At the PBEsol + Boltzmann transport with a constant mean free path level, V3B4 [Immm] (r2SCAN structure, axes a < b < c) (remark: not checked against measurements) shows a Δρ⊥/ρ0 (orbital, averaged over three axes, Bλ = 100 T·nm) of 1.2 %, a Δρ⊥/ρ0 (orbital, averaged over three axes, Bλ = 1000 T·nm) of 33 %, an orbital contribution to the longitudinal magnetoresistance at Bλ = 100 T nm, averaged over x, y and z of 0.67 % and an orbital contribution to the longitudinal magnetoresistance at Bλ = 1000 T nm, averaged over x, y and z of 17 %. At the rev-vdW-DF2 level, CH₂OH on the Al-terminated (110) surface of Al₃Ti shows a shortest interfacial C–Al bond, adsorbate C to surface Al of 2.05 Å, a shortest interfacial O–Al bond, adsorbate O to surface Al of 1.94 Å, a C–H bond length in the adsorbate of 1.10 Å, a C–O bond length in the adsorbate of 1.51 Å and an O–H bond length in the adsorbate of 0.98 Å. At the rev-vdW-DF2 level, Cp adsorbed on Mo(321) shows a shortest interfacial C–Mo bond, adsorbate C to surface Mo of 2.29 Å and a d_max(C-C) within the adsorbate of 1.45 Å. According to rev-vdW-DF2, ZrCl₄ adsorption on TiN(111) carrying a complete O overlayer in the positions of the next N plane (coverage 1.08 per nm², reacted: split into ZrCl3 (on O) and Cl (on Ti), 1 Zr-Cl bond opened) (remark: not checked against measurements; an idealized termination; other products may be lower) has an energy of reactive adsorption from the gas phase, negative for exothermic adsorption of -1.38 eV. At the r2SCAN+rVV10 level, the reaction O-H* + butanal → O-(butanal·H)* on amorphous WO3 with 4.1 OH per nm² (a model of tungsten's native oxide) (1.46 nm² cell) (remark: one patch of a glass that a learned potential made) shows a dTS(H–O) of the bond formed in the reaction of 1.09 Å, a dTS(C–O) of the bond formed in the reaction of 1.97 Å, an O–H separation at the saddle point for the bond that breaks of 1.33 Å, a minimum possible magnitude of the transition state's imaginary frequency of 176 cm^-1 and a zero-point energy correction to the transition-state energy relative to the separated reactants of 0.05 eV. According to RPBE, one Ni atom adsorbed on bare NiSi(010) (Pnma, b < a and b < c) (any adsorbate–surface reaction included) (remark: the same calculation in r2SCAN+rVV10 missed its lab check; may include a change of the surface itself; it reacts with the surface, and a lower structure may well be missing; the thin slab distorts; the surface is metastable, as it has a lower form) has an E_bind vs. free atom (> 0 if bound) of 4.71 eV. At the optB88-vdW//r2SCAN+rVV10 level, RuO4 adsorbed on a full inhibitor layer of butanethiol (bound by BuSH → C4H9S* + ½ H2; 6.1 per nm²) on bare Cu(111) (1.48 nm² cell) (remark: not checked against measurements; the adsorbed precursor is ionized, so this holds only at about one per cell) shows a ΔE_ads for the molecularly adsorbed state (negative = stable) of -0.94 eV. According to detailed balance with unit sticking on r2SCAN+rVV10//rev-vdW-DF2, SiF₃I on Ni-terminated delta-Ni₂Si(100) (axes b < a < c) (remark: the same calculation in rev-vdW-DF2 missed its lab check on binding energies) has a log10 k_des(200 °C) in s⁻¹ of 6.7, a log10 k_des(300 °C) in s⁻¹ of 8.3 and a log10 k_des(400 °C) in s⁻¹ of 9.4. At the RPBE level, interstitial H at the coincidence interface of Si-terminated CoSi2(111) with N-terminated wurtzite AlN(000-1) (one solute atom per 1.10 nm², matched at 9:13 surface cells, rotated by 13.9°, AlN strained by 0.7% and 0.7%) (remark: the same calculation in r2SCAN missed its lab check; an idealized interface, with no sites tried inside the AlN; the conductor would break within itself first; includes a transfer of charge that parted faces wouldn't have) shows a Rice-Wang change in work of separation per solute atom, solute on the AlN fracture surface (negative if embrittling) of -2.02 eV. According to PBE0-D3(BJ), the gas-phase reaction ZnHEt → ZnEt + H has a Zn-H bond distance to the departing ligand in the reactant complex of 1.529 Å, a total bond order to the leaving ligand (Wiberg-Mayer analysis) of 0.54, a relaxed force constant of the breaking bond of 216 N/m, a QTAIM charge of the leaving ligand in the reactant of -0.37 e and an unrelaxed electronic dissociation energy of 329 kJ mol⁻¹. According to r2SCAN+rVV10, one Ni atom on a free-standing trigonal-prismatic (1H) MoTe₂ monolayer missing one Te atom from its upper face (at the top of the penetration barrier) has a sheet distortion energy (E_dist) of 1.16 eV. At the HSE level, an interstitial nitrogen atom (Nᵢ) in 4H-SiC (4H polytype, charge +2, spin 1/2, about Cs symmetry, nucleus: N with 1 C at 1.27 Å and 2 Si at 1.84 Å, part of the defect and with the most spin) shows an isotropic hyperfine parameter A_iso of ¹⁴N of 21.3 MHz, a ¹⁴N anisotropic hyperfine constant b (A∥ = a + 2b) of 26.9 MHz, a ¹⁴N nuclear quadrupole coupling constant of 1.72 MHz, a quadrupole asymmetry parameter of 0.35, a net unpaired spin inside the atomic Voronoi polyhedron of 0.470 electrons and a Ns↑ − Ns↓ in the atom's PAW sphere of 0.013 electrons. At the r2SCAN+rVV10//rev-vdW-DF2 level, the reaction 1/2 [CoCl2]2(g) + SiCl4(g) + 3 H2(g) → CoSi(s) + 6 HCl(g) (remark: this method missed its lab check, putting depositions too far uphill) shows an electronic contribution to the reaction energy of 1.93 eV, a free energy change of the reaction at 200 °C, 1 bar of each gas of 0.98 eV, a free energy change of the reaction at 300 °C, 1 bar of each gas of 0.77 eV and a free energy change of the reaction at 400 °C, 1 bar of each gas of 0.58 eV. According to a collision-limit estimate on r2SCAN-D4//PBE0-D3(BJ), the gas-phase reaction MoCpMe(CO)3 → MoMe(CO)3 + Cp (remark: not checked against measurements) has a log10 of an upper bound on the high-pressure rate constant in s⁻¹ at 200 °C of -19.9, a log10 of an upper bound on the high-pressure rate constant in s⁻¹ at 300 °C of -12.8 and a log10 of an upper bound on the high-pressure rate constant in s⁻¹ at 400 °C of -7.7. At the DFT-LDA level, wurtzite GaN with Sc on 20.8% of the cation sites (stress-free, one quasi-random Ga38Sc10N48 cell, single domain) (remark: not checked against measurements) shows a piezoelectric stress constant e33 of 1.37 C/m2, a piezoelectric stress constant e31 of -0.53 C/m2, a piezoelectric stress constant e15 of -0.31 C/m2 and a substrate-clamped piezoelectric coefficient (e31,f) of -1.09 C/m2. According to DD-r2SCAN, tungsten substituting for hafnium (W_Hf) in monoclinic HfO₂ (total magnetization (μB): 2 for q = -2, 1 for q = -3, metastable minimum for q = -2) (remark: one charge is never the lowest (negative U); the same atoms are lower as another defect; the host also self-traps holes; such values missed their lab check) has a vertical emission energy for radiative hole capture at charge state -3 of 4.44 eV. At the r2SCAN+rVV10 on r2SCAN geometries level, cleavage on the (100) plane of Al [Fm-3m] (cut between atomic planes 1.99 Å apart) (remark: not checked against measurements) shows a relaxed W_sep (1×1 cell, total for the two surfaces) of 2.48 J m⁻², a rigid decohesion energy (sum over both surfaces, no relaxation) of 2.48 J m⁻² and a peak cohesive stress in unrelaxed cleavage, approximated by the stress at r2SCAN's peak-stress opening of 16.3 GPa. At the r²SCAN level, a random zinc-blende Zn0.833Be0.167Se alloy shows an a-axis lattice parameter of 5.582 Å, a mean nearest-neighbour Be-Se distance of 2.276 Å and a mean nearest-neighbour Se-Zn distance of 2.448 Å. At the PBE0-D3(BJ)//ωB97X-D3(BJ) level, the ionizing electron–Fe(CO)₂(NO)₂ collision producing Fe(CO)₂(NO) + NO⁺ + 2e in the gas phase (remark: not checked against measurements) shows a 0 K thermochemical limit for the reaction of 11.42 eV. According to r2SCAN-D4//ωB97X-D3(BJ), gaseous Mn(CO)3⁻ (triplet, anion of: tricarbonylmanganese) (remark: a ground state's spin is unsure) has a quintet–triplet electronic energy gap (EQ − ET) of 0.17 eV. According to r2SCAN on r2SCAN+rVV10 geometries, a C atom (bonded to 2 H and 2 C; one of 2 alike) of intact adsorbed BuNH2 on bare Ru(0001) (coverage 0.99 per nm²) has a C Bader charge (ground state) of 0.08 e, a Bader charge on core-ionised C, counting the hole's positive charge of -1.08 e, an adsorbate's uptake of Bader electrons in response to core ionisation (overstates the charge transfer) of 0.39 and an initial-state C 1s CLS range over like atoms (max − min) of 0.20 eV. At the LDA on r2SCAN geometries level, the extrinsic stacking fault (ESF) on (0001) in BeO [P6₃mc, hexagonal] shows an electron potential-energy step across the fault, towards the cation face of -0.407 eV. According to RPBE//r2SCAN+rVV10, the etch step (*O)2SiF2 + CHF3(g) → (*O)SiF3 + *OCHF2 (CHF3 breaking the Si-O back bond) on amorphous SiO2 with 4.1 F per nm² (at the Si that starts bonded to F at 1.56, F at 1.58, O at 1.60 and O at 1.61 Å, whose 1.61 Å bond breaks, 1.45 nm² cell) (remark: r2SCAN+rVV10 missed its lab check on barriers; one patch of a glass that a learned potential made; one site of one small amorphous model; the surface is metastable, as it has a lower form) has an energy barrier from the adsorbed reactants to the transition state of 2.62 eV, an energy of the transition state with respect to the infinitely separated reactants of 2.92 eV, a backward activation energy Ea,b of 2.50 eV and an overall reaction barrier, taken as the greatest climb from any state to one after it of 2.92 eV. According to harmonic transition-state theory on optB88-vdW//rev-vdW-DF2, C₂H₂(ads) → 2 CH(ads) on Rh(111) with 15.9 preadsorbed Zn atoms per nm² (surface cell area 1.01 nm²) (remark: the same calculation in rev-vdW-DF2 missed its lab check on clean surfaces' barriers; the saddle has no imaginary mode on a rigid slab) has a base-10 logarithm of the forward reaction rate constant in s⁻¹ at 200 °C of -11.1, a base-10 logarithm of the forward reaction rate constant in s⁻¹ at 300 °C of -6.9, a base-10 logarithm of the forward reaction rate constant in s⁻¹ at 400 °C of -4.0, a common logarithm of the rate constant of the back reaction in s⁻¹ per site, at 300 °C and unit coverages of 10.2 and a log10 of the reactive sticking coefficient at 300 °C of -18.6.